- InGaZnO₄ in the amorphous phase, In atom (bonded to 5 O and 1 H; to 6 O without the defect; 2.06 Å from the defect) (the higher in coupling of 2 such) at an O vacancy holding two H (charge 0; as two H on metals; the missing O was bonded to 3 In and 1 Ga; nearest metals Ga at 1.7 Å, In at 2.1 Å, In at 2.3 Å, In at 2.6 Å and Zn at 3.4 Å): HSE06 on r2SCAN geometries (remark: such values missed their lab check, which had only other elements; a learned potential made the glass; the sign means little, as η is near 1) C_Q(¹¹⁵In) 115 MHz
- gaseous difluorocarbene (CF2), F atom (bonded to C; one of 2 alike), isolated-molecule calculation: HSE06 ΔSCF on r2SCAN+rVV10 geometries fluorine 1s ionisation energy referred to the vacuum level and calibrated against one measured line 695.46 eV, F 1s BE shift (reference: F attached to H in HF vapor) 1.15 eV
- one Sr atom on a perfect, vacancy-free 1T-PtSe₂ ML sheet (freestanding), as-landed position, N_sheet = 48 with PBC: HSE06+rVV10 on r2SCAN+rVV10 geometries HOMO level, with the atom-side vacuum level as zero -4.18 eV, lowest unoccupied eigenvalue aligned to the electrostatic vacuum potential on the atom's side -3.25 eV
- wurtzite Al₀.₈₃Sc₀.₁₇N alloyed with Ga at 33.3% of the cation sites, zero external stress, random alloy modelled by one Al₂₄Ga₁₆Sc₈N₄₈ SQS, no domain walls: HSE06 (remark: not checked against measurements) C11 340 GPa, C12 141 GPa, C13 120 GPa, C33 305 GPa, C44 100 GPa
- monoclinic (P21/c) HfO2 with Sn on 6.25% of the cation sites, clamped to the polar phase's (001) plane at +2% biaxial strain, in its own lowest orientation, one quasi-random Hf30Sn2O64 cell: r²SCAN (remark: not checked against measurements) direction-averaged clamped-strain static permittivity 17.8, static permittivity normal to the film at fixed strain, with its long axis in the film's plane and its twofold axis in the film's plane 20.4, one third of the trace of the optical dielectric tensor 4.53, smallest eigenvalue of the static ε_r tensor at zero strain change 14.7, middle eigenvalue of the static dielectric tensor at fixed strain 18.1, largest principal static dielectric constant at fixed strain 20.5
- elemental silicon (Si) (Fd3̄m), under uniaxial tension along [111], all other stress components relaxed: r²SCAN (remark: this method missed its lab check) ideal strength in tension (first peak of the true stress vs. strain curve) 21.4 GPa, ideal strength to Young's modulus ratio 0.111
- GaN (P63mc), wurtzite structure, in tension along [10-11], other stresses relaxed: PBEsol (remark: not checked against measurements) engineering tensile strain at peak stress 18.8 %
- AlN(10-10), with one NH2 on each top Al and one H on each top N, band of the wag of NH2 bonded to Al (one mode per cell) at the reacting site after the step N-H* + HfCl4 → N-HfCl3* + HCl, 0.9 nm² cell: PBEsol (remark: not checked against measurements; the product may have lower forms; less sure, as it couples to atoms that were held; rough, from few k-points) integrated IR absorption intensity per cell, summed over both in-plane polarisations 220 km/mol
- bare W(110), tris(dimethylamino)silane adsorbed on a full inhibitor layer of butanethiol (bound by BuSH → C4H9* + S* + ½ H2; 2.7 per nm²), less one molecule per cell,, 1.48 nm² cell: r2SCAN+rVV10 minimum interatomic distance between H of the adsorbed molecule and W of the substrate surface 2.60 Å, h(Si) of the precursor above the uppermost heavy atom of the unperturbed layer 0.9 Å, net charge of the adsorbed molecule by Bader charge analysis -0.03 e
- otherwise H-covered Si(001)-2×1, reaction SiH2Cl2(g) → SiH2Cl* + Cl* (dissociative adsorption; SiH2Cl goes to the C atom and Cl to the Si atom) at the two atoms of one dimer (bare Si and bare C), 2.36 nm² cell: transition-state theory on rev-vdW-DF2//r2SCAN+rVV10 (remark: r2SCAN+rVV10 missed its lab check on barriers) log10 k (s⁻¹) for barrier crossing from the adsorbed state, 800 °C 11.6, log10 k (s⁻¹) for barrier crossing from the adsorbed state, 1000 °C 11.6
- gaseous BF3(NHMe2), name: (dimethylamine)trifluoroboron: ωB97M-V//ωB97X-D3(BJ) negative of the cation's reorganisation energy from the neutral geometry (cation fragments into a loose complex) -2.77 eV
- an isolated pair of neutral Ba and Os atoms, lowest electronic state found, spin-unrestricted: scalar-relativistic r2SCAN expectation value of the total spin-squared operator S² at r = 1.5 Å 0.00, expectation value of the total spin-squared operator S² at r = 1.6 Å 0.00, expectation value of the total spin-squared operator S² at r = 1.8 Å 0.00, expectation value of the total spin-squared operator S² at r = 2 Å 2.03, expectation value of the total spin-squared operator S² at r = 2.2 Å 2.05
- CaMgSi₂O₆ glass, reaction Ca-O + H2O → Ca-OH + H-O of one molecule with one Ca-O bond, at one 2.24 Å bond picked for a low transition state, with the attacked Ca bonded to 5 O, and the leaving O to 1 Si, 1 Mg and 1 Ca at angles of 99° and 107° to the bond: rev-vdW-DF2 on r2SCAN+rVV10 geometries (remark: the same calculation in r2SCAN+rVV10 missed its lab check on reaction energies; a learned potential made the glass; other bonds change too; the search is unsure in glasses with a metal; the attacked bond doesn't fully break) ΔE_r with respect to the isolated gas molecule and the empty glass host (exothermic if < 0) -0.76 eV
- surface pair a-Si₃N₄ (NH₂ at 4.3 nm⁻², NH at 4.3 nm⁻²) versus a-SiO₂ (OH at 4.1 nm⁻²), initial uptake of tricarbonyl(trimethylenemethane)ruthenium after the inhibitor acetic acid (100 Pa; a full layer wherever it stays), precursor supplied at 10 Pa: transition-state theory on ωB97M-V//r2SCAN+rVV10 (no better than guessing on published processes) (remark: r2SCAN+rVV10 missed its lab check on sticking probabilities; first steps on ideal surfaces, not a film's selectivity; one patch of a glass that a learned potential made; the reference surface relaxed to a lower form; the slab has a lower form; this approach missed its lab check on selectivity; uptake on Si3N4 is rough; uptake on SiO2 may be too high) difference in log10 uptake rate between Si₃N₄ and SiO₂ (150 °C, first minus second) -0.2, difference in log10 uptake rate between Si₃N₄ and SiO₂ (250 °C, first minus second) 0.1
- adlayer of atomic P on Ni-terminated δ-Ni₂Si(100) (axes b < a < c), simulation cell of 1.05 nm² in the surface plane: optB88-vdW//rev-vdW-DF2 (remark: not checked against measurements) mean energy of formation per adsorbate from PH₃(g) and H₂(g) at 1.0 per nm² -1.28 eV, mean energy of formation per adsorbate from PH₃(g) and H₂(g) at 3.8 per nm² -1.05 eV, mean energy of formation per adsorbate from PH₃(g) and H₂(g) at 5.7 per nm² -0.96 eV, mean energy of formation per adsorbate from PH₃(g) and H₂(g) at 7.6 per nm² -0.87 eV, mean energy of formation per adsorbate from PH₃(g) and H₂(g) at 9.6 per nm² -0.80 eV, mean energy of formation per adsorbate from PH₃(g) and H₂(g) at 13.4 per nm² -0.58 eV
- gaseous BH2F, partial pressure 10 Pa in 100 Pa of N₂: unimolecular rate theory on ωB97M(2)//PBE0-D3(BJ) (remark: the same calculation in ωB97M-V missed its lab check on main-group rates) log10 of the total first-order rate constant for one-step unimolecular decomposition, in s⁻¹, at 100 °C -45.9, log10 of the total first-order rate constant for one-step unimolecular decomposition, in s⁻¹, at 200 °C -33.8, log10 of the total first-order rate constant for one-step unimolecular decomposition, in s⁻¹, at 300 °C -25.9, log10 of the total first-order rate constant for one-step unimolecular decomposition, in s⁻¹, at 400 °C -20.4